At the HSE06 on r2SCAN geometries level, a Ga atom (bonded to 4 O; 3.54 Å from the defect) at interstitial H (charge -1; as a hydroxyl; nearest metals Ga at 2.4 Å, Ga at 2.5 Å, Zn at 2.5 Å, Ga at 2.6 Å and In at 2.7 Å) in a-InGaZnO$_4$ (cooling rate 3 K/ps) (remark: such values missed their lab check; a learned potential made the glass; metals trap two of the electrons, and in HSE06 such forms are almost never as stable as charge +1; includes a lasting rearrangement of the glass; the sign means little, as η is near 1) shows a quadrupole coupling C_Q of ⁷¹Ga of 10.6 MHz. According to r2SCAN meta-GGA, Cl_O in amorphous In-Zn oxide (In:Zn = 5:1) (averaged over sites, E$_F$ = CBM, ½Cl$_2$ and ½O$_2$ references) (remark: a learned potential made the glass; not checked against measurements; the sites that gave a value needn't be typical; some sites trap no further electrons; some of its traps are shallow in r2SCAN, and may ionise in a larger cell) has a formation energy (charge -1) of 4.03 eV. According to r2SCAN meta-GGA, an O atom (bonded to 2 In and 1 Ga; 3.86 Å from the defect) at interstitial H (charge +1; as a hydroxyl; nearest metals Zn at 2.5 Å, In at 2.5 Å, Zn at 2.7 Å, In at 2.8 Å and Ga at 3.5 Å) in a-InGaZnO (In:Ga:Zn = 3:1:2) (remark: such values missed their lab check; a learned potential made the glass; includes a lasting rearrangement of the glass) has a quadrupole coupling C_Q of ¹⁷O of 4.62 MHz and a field-gradient asymmetry η of 0.87. According to ωB97M-V//ωB97X-D3(BJ), gaseous SiEt2 (name: diethylsilicon) has a Si 3p share of the extra electron's orbital in the relaxed anion of 92 %, a H 1s share of the extra electron's orbital in the relaxed anion of 6 % and a root-mean-square radius of the extra electron's orbital in the relaxed anion of 2.1 Å. According to HSE06 on r2SCAN+rVV10 geometries, lead-doped tetragonal Hf$_{0.5}$Zr$_{0.5}$O$_2$ (space group P42/nmc) with Pb on 6.25% of its cation sites and compensating vacancies on 3.12% of its O sites (stress-free, Hf$_{15}$Zr$_{15}$Pb$_2$O$_{62}$ SQS supercell, one configuration) (remark: not checked against measurements; the tetragonal cell is distorted, and is tetragonal only on average) has a highest filled level relative to the polar Pca21 phase's (aligned at the anions) of 0.30 eV and a lowest empty level relative to the polar Pca21 phase's (aligned at the anions) of 0.72 eV. At the ωB97M-V/SMD//B3LYP-D4 level, the aqueous cleavage of the Si-O bond of Si(CH3)(OH)2-OSiH3 (a cluster model of a low-k organosilicate) by HF with H3O⁺ (3 further explicit waters, etchant at 1 mol/L, its parts already together, associative path) (remark: this method missed its lab check) shows an electronic energy of the product complex relative to the separated reactants of -56.8 kJ/mol. At the ωB97M-V//ωB97X-D3(BJ) level, the gas-phase dissociative electron attachment e⁻ + SiMeCl2 → SiMeCl + Cl⁻ (remark: not checked against measurements) shows a thermochemical threshold energy at 0 K of -0.34 eV. At the optB88-vdW//rev-vdW-DF2 level, the reaction COH* → OH* + C* on Ir(111) (remark: not checked against measurements) shows a reaction energy (each species adsorbed separately) of 0.81 eV. According to r2SCAN-D4//ωB97X-D3(BJ), the gas-phase dissociative ionization e⁻ + CH2=C=CH2 → CH2C≡CH⁺ + H + 2 e⁻ (parent molecule: allene) has a thermochemical threshold energy at 0 K of 12.52 eV. According to HSE06 hybrid DFT, Mo on Li's site in ferroelectric LiNbO3 (R3c) has a distance from the Mo atom to its nearest neighbour, O (charge +2) of 2.09 Å, a displacement of the Mo atom from the lattice site (charge +2) of 0.16 Å, a distance from the Mo atom to its nearest neighbour, O (charge +1) of 2.10 Å, a displacement of the Mo atom from the lattice site (charge +1) of 0.34 Å, a distance from the Mo atom to its nearest neighbour, O (charge -1) of 2.13 Å and a displacement of the Mo atom from the lattice site (charge -1) of 0.41 Å. According to r2SCAN+rVV10, the reaction CoCp(CO)2 → C7H4CoO2* + H* (by C-H scission; CoCp(CO)2 = dicarbonyl(cyclopentadienyl)cobalt) on clean W(110) (1.13 nm² supercell) has a Bader charge of the reacting W atom at the transition state of 0.27 e, a Bader charge of the reacting C atom at the transition state of -0.34 e and a Bader charge of the reacting H atom at the transition state of -0.09 e. According to ωB97M-V/C-PCM//B3LYP-D4, the aqueous cleavage of the Si-O bond of Si(CH3)3-OSi(OH)3 (a cluster model of a silylated oxide or low-k film) by H2O2 (keeping its O-O bond) (3 extra explicit H2O, [etchant] = 1 M, associative pathway) (remark: this method missed its lab check) has a Gibbs energy of the reactant complex relative to the separated reactants (25 °C) of 19.2 kJ/mol, a Gibbs energy of the intermediate relative to the separated reactants (adduct, 25 °C) of 152.8 kJ/mol and a Gibbs energy of the product complex relative to the separated reactants (25 °C) of 38.5 kJ/mol. According to HSE06-D3(BJ)//r2SCAN+rVV10, the etch step (*O)GeF3 + HF(g) → *OH + GeF4(g) (HF breaking the last Ge-O back bond; once the site has reacted with 2 HF; Ge in place of the reacting Si atom; the site also has a dative bond to *OH) on α-cristobalite SiO$_2$ cut along the (101) plane and hydroxylated to 4.9 Q³ Si–OH groups per nm² (1.63 nm² surface cell) (remark: the reference surface relaxed to a lower form) has a theoretical gap of the thin slab with its surface states (before the step) of 7.14 eV, a highest occupied level of the slab (before the step, relative to vacuum) of -9.20 eV, a lowest unoccupied level of the slab (before the step, relative to vacuum) of -2.06 eV, a theoretical gap of the thin slab with its surface states (after the step, with any gaseous product gone) of 7.64 eV, a highest occupied level of the slab (after the step, with any gaseous product gone, relative to vacuum) of -8.94 eV and a lowest unoccupied level of the slab (after the step, with any gaseous product gone, relative to vacuum) of -1.31 eV. At the ωB97M(2)//PBE0-D3(BJ) level, the gas-phase reaction CoCl2(NH3) → CoCl2 + NH3 (remark: this method missed its lab check) shows a bond dissociation enthalpy at 298 K of 102.8 kJ/mol. According to transition-state theory on r2SCAN+rVV10, the reaction Ga-O + H2O → Ga-OH + H-O of one molecule with one Ga-O bond in a-Ga$_2$O$_3$ (single typical site: bond length 1.84 Å, Ga under attack with 5 O neighbors, departing O with 3 Ga neighbors and angles to the bond of 99° and 129°) (remark: not checked against measurements; a learned potential made the glass; other bonds change too; includes the molecule's move from another atom, where it may react more easily; the attacked bond doesn't fully break; no tunnelling or back reaction) has a log10 of the prefactor in s⁻¹ (including the zero-point term, 25 °C) of 14.8, a log10 of the prefactor in s⁻¹ (including the zero-point term, 400 °C) of 13.9 and a log10 of the prefactor in s⁻¹ (including the zero-point term, 900 °C) of 13.7. According to GGA-PBEsol, oxygen vacancy defect in an amorphous HfO$_2$ capacitor with top and bottom TiN(001) electrodes and 5.2 more oxygen atoms per nm² (2.1 Å from the outermost electrode layer at interface 1, site with 1 Hf + 1 Ti nearest neighbours, areal density 8.6×10¹³ cm⁻²) (remark: one site in one model; only its sign was checked against measurements) has a shift of the electron barrier (positive if the effective work function rises) of -0.20 eV.